| Crystal | Space group | Method | Result |
|---|---|---|---|
| triclinic NaCu2HfCl8 | P-1, no. 2 | r2SCAN+rVV10 shifted to the HSE06 gap | refractive index at long wavelengths 2.10; electronic permittivity 4.41; refractive index at 589 nm 1.77; birefringence at long wavelengths 0.656; birefringence at 589 nm 0.225; onset of direct absorption at 1 per μm 1.02 eV |
| triclinic C16H18Br2N2NiO2S4 | P-1, no. 2 | r2SCAN+rVV10 shifted to the HSE06 gap | refractive index at long wavelengths 1.84; electronic permittivity 3.37; refractive index at 589 nm 1.89; birefringence at long wavelengths 0.241; birefringence at 589 nm 0.269; Abbe number 20 |